DFT results

Crystal, Symmetry, System, Method, Result
WTiN₂, Pmmn, -, hybrid DFT (HSE06), density of states within about 0.2 eV of the Fermi energy 0.080 states/eV per atom
CmCo2, Fd-3m, on the lattice of CmPt2, optB86b-vdW, density of states within about 0.2 eV of the Fermi energy 1.506 states/eV per atom; spin polarization P close to the Fermi level -73.45 %; maximum local spin moment 6.477 Bohr magnetons